{"compound": "GdFeO3-type TiYO3", "system": "Pt substituting for Ti (Pt_Ti), substituted fraction x = 1/8", "method": "HSE", "remark": "doubtful: the run may have ended in a false, metastable or unconverged electronic or spin state", "computed energy gap between occupied and unoccupied states [eV]": 0.000, "total spin magnetic moment of the cell [Bohr magnetons]": 4, "highest spin magnetic moment among all atomic sites [Bohr magnetons]": 0.721}
{"compound": "SnHgCa", "system": "(10-10)-cut slab, thickness ≈ 8 Å, Au substituted for the outermost Hg", "method": "HISS+SOC", "density of electronic states g(E) within roughly 0.2 eV on either side of the Fermi level [states/eV per atom]": 0.306}
{"compound": "Pt12SiGe3", "space_group": "P-42m", "method": "GGA-PBEsol", "maximum zone-centre phonon frequency ω_max of the modelled cell [cm⁻¹]": 359.3}
{"compound": "Zr5P2Se4", "space_group": "C2/m", "system": "neutral antisite P on the Zr sublattice (P_Zr) (site 3 of 3), periodic cell with 33 atoms", "method": "r2SCAN+D3(BJ)", "density of electronic states g(E) within roughly 0.4 eV on either side of the Fermi level [states/eV per atom]": 0.328}